DFT results

Compound, Space group, System, Theory, Remark, Result
monoclinic HfO2, #14, "missing Hf atom, total magnetic moment 1 μB for q = -3 and 0 μB for q = -4", HISS + one-dimensional multiphonon theory with HSE06 coupling, "one charge is never the lowest (negative U); the host also self-traps holes; from an extrapolated curve; other routes probably dominate; such values missed their lab check badly, and real capture can be far faster", direct multiphonon capture cross-section at 300 K (hole capture at charge -4) 2.5e-16 cm²
the gas-phase reaction SiI(CH3)3 → SiI(CH3)2 + CH3, -, -, optB88-vdW//PBE0-D3(BJ), not checked against measurements, reaction enthalpy at 298 K 356.9 kJ/mol
cubic (zinc blende) Al0.67Sc0.33N with 4.17% cation substitution by Mg and 4.17% anion substitution by O, -, "0 GPa, Al30Sc16Mg2N46O2 quasirandom supercell, single configuration", r2SCAN, not checked against measurements, energy relative to the wurtzite phase 111.4 meV per formula unit
polar Pca2₁ ZrO2 containing Er on 6.25% of cation sites together with compensating O-site vacancies on 1.56% of O sites, -, "(001) thin film under 0% biaxial strain, one quasirandom Zr30Er2O63 supercell", r2SCAN, not checked against measurements, mean static permittivity (at fixed strain) 25.9; static permittivity normal to the film (at fixed strain) 28.7; mean optical permittivity 4.95; static permittivity along the long axis a (at fixed strain) 21.6; static permittivity along b (at fixed strain) 27.3; static permittivity along the polar axis c (at fixed strain) 28.7
"dissociative electron ionisation of an isolated SiClI molecule giving neutral SiCl, I⁺ and 2 outgoing electrons", -, -, PBE0-D3(BJ)//ωB97X-D3(BJ), not checked against measurements, thermochemical threshold energy at 0 K 13.34 eV
solid Zn(hfac)2, -, "molecular crystal, space group C2/c, 4 formula units per primitive cell, an ordered model of a disordered crystal", r2SCAN-D4//rev-vdW-DF2, "the same calculation in rev-vdW-DF2 missed its lab check on differences between like compounds; melting and decomposition are ignored; this method overstates metal-organics' vapor pressures, on average over tenfold; a very soft mode may overstate the entropy and pressure", log10 of the vapor pressure in Pa (25 °C) -0.7; log10 of the vapor pressure in Pa (75 °C) 2.0; log10 of the vapor pressure in Pa (125 °C) 4.0; sublimation temperature at a vapor pressure of 1 Torr 350 K
rutile-phase TiO2 containing 2 Al in place of Ti and 1 vacant O site per 16 formula units, -, "lowest arrangement found, (101) film strained 50% of the way to the lattice of IrO2, space group P1, the ideal rutile cell's axes, single domain at 0 K and fixed strain", PBEsol, "the same calculation in r2SCAN+rVV10 missed its lab check; the rutile cell can't hold a distortion that may lower it; functionals give different space groups; for one orientation of the dopants; the cell is polar, so this may be a frozen ferroelectric's response; undoped rutile TiO2 comes out much too soft", mean static permittivity 203; static permittivity normal to the film 299; static permittivity along a 114; static permittivity along b 102; static permittivity along c 394
single Rh adatom on a pseudomorphic two-layer Co film on Rh(111), -, -, transition-state theory on r2SCAN+rVV10, "not checked against measurements; it's partly embedded in the top layer; the added element's arrangement is assumed; the prefactor is assumed, and may be tenfold off", rate per path of exchange with a surface atom (25 °C) 12000 s⁻¹; rate per path of exchange with a surface atom (100 °C) 860000 s⁻¹; rate per path of exchange with a surface atom (250 °C) 1.2e+08 s⁻¹; rate per path of exchange with a surface atom (400 °C) 2e+09 s⁻¹
reaction 2 MoOCl3(g) + 2 SiH4(g) → Mo(s) + MoO2Cl2(g) + 2 SiCl2(g) + 4 H2(g), -, -, ωB97M(2) with measured sublimation enthalpies, the same calculation in ωB97M-V missed its lab check, reaction enthalpy at 298 K -0.46 eV
amorphous La2Si2O7, -, "reaction La-O + HF → La-F + H-O of one molecule with one La-O bond, lowest found in a search over such bonds", r2SCAN on r2SCAN+rVV10 geometries, the same calculation in r2SCAN+rVV10 missed its lab check on reaction energies; a learned potential made the glass; the search is unsure in glasses with a metal; the attacked bond doesn't fully break, "reaction energy (from the free gas and the empty glass, negative if favourable) -2.47 eV"
non-crystalline Ga-Zn oxide of metal composition Ga:Zn = 5:1, -, "Ga atom (bonded to 5 O; 3.40 Å from the defect) at an O vacancy holding one H (charge +1; as H on metal; the missing O was bonded to 2 Ga and 1 Zn; nearest metals Ga at 1.9 Å, Ga at 2.0 Å, Ga at 3.2 Å, Ga at 3.3 Å and Zn at 3.5 Å)", r2SCAN, "not checked against measurements; a learned potential made the glass; without the cell's charged background, about 0.2 eV higher per unit of positive charge; with the core hole its sign may differ", initial-state Ga 1s binding-energy shift (relative to its element's mean in the defect-free film) 0.04 eV; initial-state Ga 1s binding-energy shift (relative to the same atom without the defect) 0.04 eV
Si-terminated hexagonal MoSi2(10-11) with adsorbed SiO, -, -, rev-vdW-DF2, -, zero-point energy change on adsorption 0.04 eV; net Bader charge on the adsorbate -0.89 e; work function change on adsorption (one adsorbate per 1.07 nm²) -0.05 eV; highest harmonic wavenumber of the adsorbate 615 cm-1